{"compound": "orthorhombic Al₆CuRh₅(001) slab", "space_group": "Immm, No. 71", "system": "thickness t = 12.8 Å", "method": "r²SCAN+rVV10+SOC", "density of states within about 0.2 eV of the Fermi energy [states/eV per atom]": 0.356}
{"compound": "Sc2MoGa5", "space_group": "I4mm", "system": "(100) surface, 15.3 Å film", "method": "r2SCAN meta-GGA", "density of states within about 0.2 eV of the Fermi energy [states/eV per atom]": 0.451}
{"compound": "hexagonal Al₃Hf₃Ni₂Pd(101̄0) slab", "space_group": "P6̄2m, No. 189", "system": "thickness t = 12.0 Å", "method": "HSE06 hybrid DFT", "density of states within about 0.2 eV of the Fermi energy [states/eV per atom]": 0.379}
{"compound": "tetragonal AgSr₂(101) slab", "space_group": "I4/mcm, No. 140", "system": "thickness t = 7.9 Å", "method": "r²SCAN+SOC", "density of states within about 0.2 eV of the Fermi energy [states/eV per atom]": 0.717}
{"compound": "tetragonal AuMg₆Zn(100) slab", "space_group": "I4/mmm, No. 139", "system": "thickness t = 6.8 Å", "method": "vdW-DF-C09", "density of states within about 0.2 eV of the Fermi energy [states/eV per atom]": 0.377}
{"compound": "ScNbSi", "space_group": "P4/nmm", "system": "(001) surface, 14.6 Å film", "method": "BLYP", "density of states within about 0.2 eV of the Fermi energy [states/eV per atom]": 0.885}
{"compound": "monoclinic Ag₅SeTe₂(010) slab", "space_group": "C2/c, No. 15", "system": "thickness t = 13.4 Å", "method": "HSE06 hybrid DFT", "density of states within about 0.2 eV of the Fermi energy [states/eV per atom]": 0.368}
{"compound": "ZrTi4Ir", "space_group": "C2/m", "system": "(100) surface, 8.1 Å film", "method": "DFT (PBEsol)", "density of states within about 0.2 eV of the Fermi energy [states/eV per atom]": 1.534}